| formula | symmetry | case | method | result | lab value |
|---|---|---|---|---|---|
| Rb2MoS4 | No. 62 | temp. 300 K | r²SCAN+rVV10 | lattice thermal conductivity κL 0.44 W/(m K); κ_lat without phonon-isotope scattering 0.45 W/(m K); lattice thermal conductivity including grain-boundary scattering (100 nm grains) 0.41 W/(m K); lattice thermal diffusivity 0.35 mm²/s; volumetric heat capacity at constant volume 1.28 MJ/(m³ K); heat-capacity-weighted anharmonic linewidth (% of frequency) 6.0 | - |
| Mg2Co3O8 | No. 186 | temp. 600 K | r²SCAN+U | κL,a 13 W/(m K); κL,b 13 W/(m K); κph ∥ c 5.3 W/(m K) | - |
| LiMnO4 | No. 63 | temp. 300 K | r2SCAN | 50% thermal conductivity accumulation frequency at 100 nm grain size 74 cm^-1; 90% thermal conductivity accumulation frequency at 100 nm grain size 146 cm^-1 | - |
| orthorhombic GdF3 | - | - | r²SCAN and HSE06 | ε∞ 2.57; ionic contribution to the dielectric constant 8.23; RI 1.60; refractive index anisotropy (Δn) 0.036; normal-incidence reflectivity from ε∞ 0.054; electronic polarizability αe 4.12 Å³ per formula unit | refractive index = 1.586 (at 589 nm, middle principal value) |